First-principles data

compound; symmetry; functional; lowest optical phonon at the zone centre (negative if imaginary) [cm⁻¹]; mean electronic relative permittivity; long-wavelength refractive index (mean over directions)
Sr2PbO4; P21/m; GGA-PBEsol; -105.3; 3.899; 1.975